Simulation summary

Task: estimate the r2SCAN+U result for KMn3O6 in C2/c.
Answer: B_0 60 GPa

Task: estimate the G0W0 from r2SCAN, before the exciton result for Zn3Al2S6 in R3.
Answer: one-shot GW bandgap before subtracting the exciton binding energy 4.20 eV

Q: What does r2SCAN meta-GGA give for a (0 6 1)-oriented surface of Mn2CoAl2B2 in Cmmm?
A: The surface energy γ is 1.99 J/m².

Task: estimate the HSE06 hybrid DFT result for KMnI3 in P2_1/c.
Answer: theoretical band gap 4.59 eV